Computed values

Within r2SCAN, YMn2AlC [Cmcm] is found to have a largest site-resolved magnetic moment of 2.44 μ_B, a magnetization of 0.00 T, an unsigned degree of spin polarisation at E_F of 0.00 % and a magnetic energy difference ΔE = E_other − E_FM (lowest-energy other order) of -99 meV per magnetic atom.